[HSEsol] FeF2 (P42/mnm): total magnetic moment per atom = 0.00 Bohr magnetons per atom; vs measured: FeF2 (amorphous): saturation moment per atom 1.3 μB (film, approximate; saturated at high field, below 21 K, magnetization)
[DFT-r2SCAN] NiAs-type TiSb (P63/mmc), (11-23) surface: surface energy = 1.20 J/m²